Calculations on SnGe (P21) with r2SCAN yield a volume of 26.0 Å3/atom.
With HSE06, we obtain for GaCuBeSe3 (Cm) a volume of 20.3 Å3/atom.